Simulation summary

precursor complex for the gas-phase IrCl3 + SiF2 → Ir(SiClF2)Cl2 insertion, total spin 1 by ωB97M-V//ωB97X-D3(BJ) (remark: not checked against measurements; strong spin-orbit coupling is left out) => enthalpy at 298 K relative to the separated reactants -176.3 kJ/mol
intermediate of the gas-phase ligand exchange MoO2F2 + Al(N(CH3)2)3 → MoO2(N(CH3)2)F + Al(N(CH3)2)2F, singlet state, old and new bonds both present by ωB97M-V//ωB97X-D3(BJ) (remark: not checked against measurements) => enthalpy at 298 K relative to the separated reactants -178.6 kJ/mol
precursor complex for the gas-phase Pt(CH3)2(CO)2 + SiF2 → Pt(SiF2CH3)(CH3)(CO)2 insertion, singlet state by PBE0-D3(BJ)//ωB97X-D3(BJ) (remark: not checked against measurements) => enthalpy at 298 K relative to the separated reactants -46.9 kJ/mol
the product complex of the gas-phase ligand exchange WO(C2H5)F3 + Zn(C2H5)2 → WO(C2H5)2F2 + Zn(C2H5)F, singlet by ωB97M-V//ωB97X-D3(BJ) (remark: not checked against measurements) => enthalpy at 298 K relative to the separated reactants -72.5 kJ/mol